Simulation summary

According to r²SCAN, Ca₄Al₃Ge (Pmm2) has an elastic constant (C11) of 79.3 GPa, an elastic constant (C12) of 26.5 GPa, an elastic constant (C13) of 24.9 GPa, an elastic constant (C22) of 43.1 GPa, an elastic constant (C23) of 31.3 GPa and an elastic constant (C33) of 75.0 GPa.